Simulation summary

PBE run on Co4Cu3Al7 in P3m1, #156, Cd_{Cu} center (next to 3 Al and 9 Cu), 11.1% Cd finished: density of states within about 0.4 eV of the Fermi energy = 0.645 states/eV per atom, spin polarization P close to the Fermi level = -33.24 %, total spin moment m_s of the cell = 9.425 Bohr magnetons, largest local magnetic moment (spin contribution) = 1.532 Bohr magnetons
PBEsol run on BiSbO2Br2, free-standing 2D crystal (remark: doubtful: the cell and its end members may not have kept one structure) finished: enthalpy of mixing from the two-dimensional end members BiOBr and SbOBr of the same structure type = -12.00 meV/atom
PBE run on rock-salt lanthanum monoselenide(110) surface, 17.0 Å film finished: density of states within about 0.2 eV of the Fermi energy = 0.651 states/eV per atom
r2SCAN run on TiHf2C2N in I4mm, #107, V_{C}^0 center (next to 5 Hf and 1 Ti), 30-atom cell finished: density of states within about 0.4 eV of the Fermi energy = 0.242 states/eV per atom
B3LYP run on GdSc4In3O12 in P3m1, #156 finished: magnetic moment = 0.3 μB/atom
LDA run on TiSnS4 in C2/m, #12, free-standing 2D crystal, 3 layers finished: work function φ = 6.5 eV
PW91 run on corundum-type Ti2O3 in R-3c, (0001) surface, 9.3 Å film finished: density of states within about 0.2 eV of the Fermi energy = 1.046 states/eV per atom
PBEsol run on GeSiO4 in Cmmm, (100) surface, 9.1 Å film finished: VBM depth below vacuum = 7.8 eV
PET-OMAD-S (machine-learned potential) run on AgCoO2 in R-3m, (11-20) surface, 7.1 Å film finished: E_surf = 1.6 J m⁻²
r²SCAN+rVV10 run on 2H epsilon-gallium selenide, free-standing 2D crystal, 1 layer (remark: doubtful: it includes the strain energy of another functional's geometry) finished: formation enthalpy = -0.6 eV per atom
PBE+D3(BJ) run on Hf2ZrS4Se2 in C2/m, #12, As_{Se} center, 16.7% As finished: calculated HOMO-LUMO energy gap ΔE_HL = 0.000 eV
MEAM (force field) run on hcp yttrium(10-10) surface, 18.7 Å film finished: E_surf = 1.6 J m⁻²
PBE run on ScInN2(11-20) surface in R-3m, #166, 6.6 Å film finished: E_vac − E_CBM = 4.0 eV
PBE run on NaCuHgI4 in P222, #16 finished: electron effective mass m* = 0.30 m_0
PBEsol run on eta-TiNi3(0001) surface in P6_3/mmc, #194, 6.2 Å film finished: E_surf = 2.5 J m⁻²
PBE run on Pt3S2Se4(010) surface in C2/m, #12, 22.2 Å film (remark: doubtful: it includes the strain energy of another functional's geometry) finished: E_surf = 1.0 J m⁻²